Simulation summary

Q: What does r2SCAN give for (100) cleavage through a layer of substitutional S on Cu sites in Cu (Fm-3m) (Γ_S = 3.92 nm⁻² (1 per 4 primitive 2D cells), cell charge q = 0, cleavage between atomic planes spaced by 1.79 Å, pre-cleavage state with S in the host) (remark: estimated from the stress that remains)?
A: The sheet-normal dilatation is 0.12 Å.